DFT results

Formula  Case  Theory  Remark  Result
melt-quenched amorphous InGaZnO4 (quench rate 270 K/ps)  O atom (bonded to 1 In, 1 Ga and 1 Zn; 3.74 Å from the defect) at an O vacancy (charge +2; the missing O was bonded to 2 In and 1 Zn; nearest metals Zn at 2.0 Å, In at 2.0 Å, In at 2.6 Å, Ga at 3.1 Å and Ga at 3.2 Å)  HSE06 on r2SCAN geometries  such values missed their lab check; a learned potential made the glass  quadrupole coupling C_Q of ¹⁷O 4.99 MHz
amorphous oxide with a metal composition of In:Ga:Zn = 1:1:2  O atom (bonded to 1 In, 1 Ga and 2 Zn; 2.81 Å from the defect) at an O vacancy holding two H (charge +2; as one H on metal and a hydroxyl; the missing O was bonded to 3 In and 1 Zn; nearest metals Zn at 1.9 Å, In at 2.0 Å, In at 2.3 Å, In at 2.9 Å and Zn at 3.7 Å)  LAK on r2SCAN geometries  such values missed their lab check; a learned potential made the glass  quadrupole coupling C_Q of ¹⁷O -2.16 MHz
amorphous In-Ga-Zn oxide (In:Ga:Zn = 2:1:1)  O atom (neighbours Ga at 1.89 Å (which has 4 O), In at 2.07 Å (4 O), In at 2.30 Å (6 O); 2.07 Å from the defect) at an O vacancy (charge +2; the missing O was bonded to 4 In; nearest metals In at 2.1 Å, In at 2.2 Å, In at 2.6 Å, In at 2.9 Å and In at 3.5 Å)  HSE06 on r2SCAN geometries  such values missed their lab check; a learned potential made the glass  quadrupole coupling C_Q of ¹⁷O 6.75 MHz; field-gradient asymmetry η 0.43
amorphous In-Zn oxide (In:Zn = 2:1)  O atom (bonded to 4 In; 3.23 Å from the defect) at interstitial H (charge -1; as a hydroxyl; nearest metals Zn at 2.6 Å, In at 2.7 Å, In at 2.8 Å, Zn at 2.9 Å and In at 3.1 Å)  HSE06 on r2SCAN geometries  such values missed their lab check; a learned potential made the glass; it may ionize in a larger cell; metals trap two of the electrons, and in HSE06 such forms are almost never as stable as charge +1  quadrupole coupling C_Q of ¹⁷O -1.23 MHz